First-principles data

1. MnNiAl2 (101) (space group P4/mmm, No. 123): r²SCAN work function 4.28 eV
2. B1 LuS: r²SCAN net moment 0.00 μB/atom
3. Hg7Tl5 (space group C2/m, No. 12): r2SCAN+rVV10 density 12.61 g/cm³, energy above competing phases 10 meV/atom, cohesive energy 1.43 eV/atom, states at Fermi level 0.40 per eV per atom
4. Ag2SiP2 (space group I-42d, No. 122): r²SCAN density 5.40 g/cm³, energy above competing phases 213 meV/atom, cohesive energy 3.34 eV/atom
5. Hf3SnC (011) (space group Cmcm, No. 63): r²SCAN work function 3.74 eV
6. FeCo14Ge (space group P4/mmm, No. 123): r²SCAN shear modulus 77 GPa, Young's modulus 205 GPa
7. PrPd3O4 (space group Pm-3n, No. 223): r²SCAN density 8.51 g/cm³, energy above competing phases 36 meV/atom, states at Fermi level 0.40 per eV per atom
8. Cu2CdGeSe2S2 (space group C2, No. 5): the study of doping limits (r2SCAN, against HSE06's band edges) n-type doping limit below the conduction-band bottom 0.412 eV, p-type doping limit above the valence-band top 0.07 eV
9. ScRh3Ge2 (space group P6_3/mmc, No. 194): r²SCAN elongation of the equilibrium shape 1, flatness of the equilibrium shape 1.14, share of the equilibrium shape on its main form of face 37 %, mean surface energy of the equilibrium shape 1.76 J/m², formation energy of a 5 nm particle -0.632 eV per atom, sphericity of the equilibrium shape 0.97
10. HfSnO4 (space group Cmmm, No. 65), gap: G0W0, wavelength: 589, thickness: 500: r2SCAN with independent particles and G0W0's gap, at 589 nm refractive index at 589 nm, if that lies below the direct gap 1.96, birefringence at 589 nm, if that lies below the direct gap 0.103
11. Ag2ZnSnTe4 (space group I-4, No. 82): r2SCAN+rVV10 density 5.98 g/cm³, energy above competing phases 18 meV/atom, cohesive energy 2.92 eV/atom
12. Sr4Mg4HgCo3(PO4)8 (space group P1): r2SCAN+U (remark: the magnetic order is undecided) net moment 0.06 μB/atom
13. NiRh3B3 (space group Pnma): r²SCAN energy of formation -0.29 eV/atom
14. CsMnAs (space group P4/nmm): r2SCAN+rVV10 net moment 0.00 μB/atom
15. IrPS (space group P213): r2SCAN+rVV10 bulk modulus 210 GPa
16. VFe14Ge (space group Cmmm), (001) surface: RPBE adsorption energy of O by RPBE -0.86 eV, adsorption energy of C by RPBE 1.10 eV, adsorption energy of C less that of O by RPBE 1.97 eV
17. CuSbS3 (space group P2_1/c, No. 14): HSE volume 25.5 Å³/atom
18. hcp Gd (0001): RPBE adsorption energy of H by RPBE -0.82 eV, adsorption energy of OH by RPBE -2.16 eV, adsorption energy of H less that of OH by RPBE 1.34 eV
19. AsS2 (space group P2_1, No. 4), C at the S position: the study of a defect (r2SCAN+rVV10, against HSE06's band edges) defect's formation energy in mid-gap, under the growth that favours it 2.55 eV
20. Fe5Ni2 (space group C2/m, No. 12): r²SCAN density 8.12 g/cm³, energy above competing phases 34 meV/atom, cohesive energy 4.70 eV/atom, states at Fermi level 0.73 per eV per atom
21. CdGa4Sb4S (space group R3m, No. 160), interstitial Ag: a hydrogen-like model (on r2SCAN+rVV10's band mass) (remark: a hydrogen-like estimate) defect's donor level, below the conduction-band bottom 0.01 eV, defect's deepest level, from the nearer band edge 0.01 eV
22. alpha-AgSbS2 (space group C2/c, No. 15): r²SCAN density 5.02 g/cm³, energy above competing phases -10 meV/atom, cohesive energy 3.09 eV/atom; vs experiment: density = 5.36 g/cm³ (miargyrite)
23. Mn3MoS6 (space group P-1, No. 2): r²SCAN density 4.17 g/cm³, energy above competing phases 154 meV/atom, cohesive energy 4.13 eV/atom, states at Fermi level 0.19 per eV per atom
24. Ba3Hf2O7 (space group I4/mmm, No. 139): r²SCAN electrons' distance to the next band at their edge 0.19 eV, holes' least distance to the next band, among the states near their edge 0.00 eV, hole mass in the lightest direction 1.48 mₑ, hole mass in the heaviest direction 4.80 mₑ, distance from the holes' edge to the other spin's 0.00 eV, holes' distance to the next band at their edge 0.25 eV